Mn₄Co₈Zn₃In (space group No. 221) / DFT-LDA / magnetocrystalline anisotropy (positive for an easy axis) 0.000 meV/atom / magnetocrystalline anisotropy per volume (positive for an easy axis) 0.000 MJ/m³ / orbital moment of the most magnetic element 0.019 μB / energy of mixing from MnCo2Zn and MnCo2In in the Fm-3m structure 13.34 meV/atom / Poisson's ratio (Hill average) 0.346